Computed values

Fr2NaAlCl6 (110) (Fm-3m), 10.9-Å-thick slab by sX-LDA → calculated band gap 4.5 eV
Hf2N2Se (010) (Immm), 12.3-Å-thick slab by DFT (PBEsol) → surface energy per unit area 1.0 J m⁻²
Al4N2AsP (Cc) by DFT (r2SCAN) → V/N 15 Å3/atom
Mg3TiRh4 (P4/mmm), neutral Ti-on-Mg antisite (site 2 of 3), 32-atom cell by DFT (r2SCAN) → mean outward NN displacement Δr around the defect -0.046 Å, greatest distance moved by any host atom 0.053 Å
ZnWSe4 (Pnc2) by DFT (r2SCAN) → R(589 nm) 52.78 %, refractive index at a wavelength of 589 nm 2.416, optical constant k at λ = 589 nm 2.966, refractive index at a wavelength of 193 nm 1.874, optical constant k at λ = 193 nm 1.526
Rb3BiF6 (R3), neutral O interstitial, 30-atom cell by vdW-DF → net spin magnetisation per cell 2 μ_B, largest on-site spin moment 1.190 μ_B
Mn3Ga4 (R-3m) by HISS → near-Fermi-level density of states (DOS, window half-width ≈ 0.2 eV) 0.231 states/eV per atom, spin polarization near the Fermi level -6.98 %, largest on-site spin moment 3.961 μ_B
ScCo2NiC (P4/mmm), neutral cobalt on the scandium site (Co_Sc), 30-atom supercell by DFT (PBEsol) → near-Fermi-level density of states (DOS, window half-width ≈ 0.4 eV) 0.801 states/eV per atom, spin polarization near the Fermi level -20.88 %, net spin magnetisation per cell 3.313 μ_B, largest on-site spin moment 2.070 μ_B
Ta3Nb2W5 (P2/m) by MACE-MPA-0 (machine-learned potential) → ΔHf -0.1 eV atom⁻¹
Rb3PoH (R-3m), neutral rubidium self-interstitial (Rb_i), 35-atom supercell by DFT (r2SCAN) → greatest distance moved by any host atom 0.798 Å
tetragonal YOCl (100) (P4/nmm), 3.9-Å-thick slab by DFT (PBEsol) → electron affinity χ 2.2 eV
K5H4F (100) (Immm), 3.9-Å-thick slab by MGGAC → valence band maximum below the vacuum level 4.0 eV